## SnGe7 (space group Amm2), neutral Ge vacancy (site 2 of 5), 32-atom cell
GGA-PBEsol results
mean outward relaxation of the nearest neighbours around the defect: -0.456 angstrom
displacement d$_{max}$ of the most displaced host atom: 1.440 angstrom

## Cu2NF (space group P-4m2), neutral N vacancy, 32-atom cell
GGA-PBEsol results
mean outward relaxation of the nearest neighbours around the defect: -0.231 angstrom
displacement d$_{max}$ of the most displaced host atom: 0.495 angstrom

## Al$_2$InO$_6$Sc (space group R3, rhombohedral), neutral antisite Al on the Sc sublattice, periodic cell with 40 atoms
GGA-PBE results
mean outward relaxation of the nearest neighbours around the defect: -0.119 angstrom
displacement d$_{max}$ of the most displaced host atom: 0.179 angstrom

## Al$_5$GaN$_6$ (space group Cm, monoclinic), neutral antisite Ga on the Al sublattice (site 3 of 5), periodic cell with 36 atoms
GGA-PBE results
mean outward relaxation of the nearest neighbours around the defect: 0.054 angstrom
displacement d$_{max}$ of the most displaced host atom: 0.063 angstrom

## Si6C5Ge (space group P1), neutral Si-on-C antisite (site 4 of 5), 24-atom cell
GGA-PBEsol results
mean outward relaxation of the nearest neighbours around the defect: 0.240 angstrom
displacement d$_{max}$ of the most displaced host atom: 0.247 angstrom

## AlGa$_3$O$_6$ (space group R3, rhombohedral), neutral Ga monovacancy (site 3 of 3), periodic cell with 40 atoms
GGA-PBE results
mean outward relaxation of the nearest neighbours around the defect: 0.161 angstrom
displacement d$_{max}$ of the most displaced host atom: 0.227 angstrom

## LaRhGe3 (space group Fmm2), neutral Ge vacancy (4-fold site), under +1.2% of biaxial strain in the (110) plane (on the ordered crystal's own axes), 25-atom cell
GGA-PBEsol results
mean outward relaxation of the nearest neighbours around the defect: 0.005 angstrom
displacement d$_{max}$ of the most displaced host atom: 0.089 angstrom

## alpha-Li$_3$N, neutral N monovacancy, periodic cell with 32 atoms
GGA-PBEsol results
mean outward relaxation of the nearest neighbours around the defect: 0.170 angstrom
displacement d$_{max}$ of the most displaced host atom: 1.023 angstrom

## MoSSe$_3$Ta (space group P3m1, trigonal), neutral Se monovacancy (site 1 of 3), periodic cell with 24 atoms
PBE+D3(BJ) results
mean outward relaxation of the nearest neighbours around the defect: -0.042 angstrom
displacement d$_{max}$ of the most displaced host atom: 0.045 angstrom

## Li$_2$O$_6$TeZr (space group R3, rhombohedral), neutral Zr monovacancy, periodic cell with 40 atoms
GGA-PBE results
mean outward relaxation of the nearest neighbours around the defect: 0.086 angstrom
displacement d$_{max}$ of the most displaced host atom: 2.441 angstrom

## MgO$_4$Zn$_3$ (space group Pm-3m, cubic), neutral antisite Mg on the Zn sublattice, periodic cell with 32 atoms
GGA-PBE results
mean outward relaxation of the nearest neighbours around the defect: -0.027 angstrom
displacement d$_{max}$ of the most displaced host atom: 0.029 angstrom

## C$_4$Si (space group R-3m, rhombohedral), neutral Si monovacancy, periodic cell with 70 atoms
r²SCAN results
mean outward relaxation of the nearest neighbours around the defect: -0.083 angstrom
displacement d$_{max}$ of the most displaced host atom: 0.200 angstrom

## Sc5InN6 (space group Cmmm), neutral N vacancy (site 4 of 4), 24-atom cell
GGA-PBE results
mean outward relaxation of the nearest neighbours around the defect: 0.022 angstrom
displacement d$_{max}$ of the most displaced host atom: 0.184 angstrom

## CsH$_2$NaO$_2$ (space group Pm, monoclinic), neutral O monovacancy (6-fold site), periodic cell with 48 atoms
GGA-PBE results
mean outward relaxation of the nearest neighbours around the defect: -1.169 angstrom
displacement d$_{max}$ of the most displaced host atom: 1.179 angstrom

## HfTiN2 (space group P-6m2), neutral Hf vacancy, 36-atom cell
GGA-PBE results
mean outward relaxation of the nearest neighbours around the defect: 0.082 angstrom
displacement d$_{max}$ of the most displaced host atom: 0.084 angstrom

## MgO$_3$Zn$_2$ (space group P3m1, trigonal), neutral Zn monovacancy (site 2 of 4), periodic cell with 36 atoms
GGA-PBEsol results
mean outward relaxation of the nearest neighbours around the defect: 0.274 angstrom
displacement d$_{max}$ of the most displaced host atom: 0.391 angstrom